Computed values

| Compound | System | Method | Remark | Result |
|---|---|---|---|---|
| single oxygen vacancy with an added NH unit near the amorphous HfO2/amorphous InGa3Zn2O8 heterointerface | 0.2 Å into the a-HfO2 from interface 1 | r²SCAN | one site in one model; one charge is only metastable; the glass itself may hold the carrier; the passivant doesn't stay bonded at the defect; includes a wider rearrangement of the stack; the same calculation in HSE06 missed its lab check | transition level above valence band of amorphous InGa3Zn2O8 (+4/+3) 1.81 eV; transition level above valence band of amorphous InGa3Zn2O8 (+3/+2) 1.90 eV; transition level above valence band of amorphous InGa3Zn2O8 (+2/+1) 2.20 eV |
| interstitial hydrogen near the interface between amorphous Al2O3 and the underlying amorphous InGa3Zn2O8 | 3.0 Å from interface 2 in a-InGa3Zn2O8, bonded to 1 O for q = +1 and to 1 Ga + 1 In for q = -1 | TASK | one site in one model; one charge is only metastable; its depth differs with its charge; the same calculation in HSE06 missed its lab check | transition level above valence band of amorphous InGa3Zn2O8 (+1/0) 5.88 eV |